DFT results

Mo2Al (Cmcm) by SCAN+rVV10 => density of states within about 0.2 eV of the Fermi level 0.510 states/eV per atom